{"formula": "Ba4Ta2O9", "sg": "#176", "case": "+2.4% uniaxial strain along [1-100], other dimensions held", "xc": "LC-ωPBE", "theoretical E_gap [eV]": 10.88}